Relaxed structures from a DFT study of the aqueous cleavage of the Si-H bond of Si-H on the dimer of a nine-atom cage cut from Si(100) and capped with H (a cluster model of silicon) by HF with H3O⁺; 3 further explicit waters, its parts already together

They can include metastable forms and fragments. Learned potentials proposed many of the starting structures.

The reactants' complex (1 F, 24 H, 4 O and 9 Si atoms, charge +1, singlet), relaxed in B3LYP-D4 in a continuum of water:
38
pbc="F F F"
Si -2.172 -2.635 -2.201
Si -0.857 -0.683 -2.263
Si 0.892 -0.893 -0.709
Si -0.316 -0.972 1.306
Si -1.085 -3.193 1.435
Si -2.926 -3.111 -0.022
Si -4.025 -1.234 0.866
Si -2.265 0.328 0.922
H -2.462 1.422 1.912
Si -2.091 1.071 -1.305
F 3.968 2.487 -1.442
O 4.514 0.908 0.236
O 1.511 3.166 -1.283
O 0.749 2.569 0.958
O 2.796 1.373 2.264
H -1.375 -3.788 -2.708
H -3.346 -2.469 -3.104
H -0.4 -0.409 -3.655
H 1.7 -2.128 -0.91
H 1.803 0.277 -0.79
H 0.464 -0.546 2.5
H -0.04 -4.17 1.026
H -1.542 -3.545 2.808
H -3.753 -4.351 -0.02
H -5.167 -0.761 0.037
H -4.536 -1.55 2.229
H -3.431 1.244 -1.929
H -1.352 2.357 -1.427
H 2.478 2.893 -1.378
H 4.363 0.006 -0.092
H 4.213 1.76 -0.689
H 3.89 1.028 1.004
H 1.162 2.897 -0.261
H 0.998 2.65 -1.93
H 0.462 3.353 1.452
H 1.488 2.159 1.482
H 2.482 0.574 2.72
H 3.208 1.916 2.957

The products' complex (1 F, 24 H, 4 O and 9 Si atoms, charge +1, singlet), relaxed in B3LYP-D4 in a continuum of water:
38
pbc="F F F"
Si 0.321 -1.53 3.644
Si 0.53 -2.13 1.375
Si -1.378 -1.327 0.262
Si -1.05 0.998 0.449
Si -1.844 1.505 2.606
Si -0.032 0.782 3.92
Si 1.692 1.979 2.855
Si 1.305 1.281 0.641
H -4.257 -0.313 -1.593
Si 2.268 -0.856 0.434
F 1.903 2.362 -0.463
O 0.307 -0.026 -2.545
O 0.829 -2.501 -3.035
O 2.208 1.568 -3.183
O -1.965 0.648 -3.537
H -0.824 -2.272 4.241
H 1.554 -1.923 4.383
H 0.744 -3.598 1.251
H -1.45 -1.81 -1.14
H -2.626 -1.735 0.962
H -1.651 1.811 -0.639
H -2.041 2.968 2.801
H -3.123 0.81 2.911
H -0.159 1.115 5.366
H 1.464 3.442 3.01
H 3.061 1.646 3.328
H 3.536 -0.956 1.205
H 2.534 -1.235 -0.977
H -4.098 0.344 -1.241
H 1.049 0.598 -2.873
H 0.53 -1 -2.757
H -0.589 0.225 -2.969
H 1.678 -2.74 -2.629
H 0.171 -3.042 -2.567
H 1.992 2.212 -3.877
H 2.289 2.089 -2.363
H -2.199 0.165 -4.346
H -2.678 0.447 -2.908
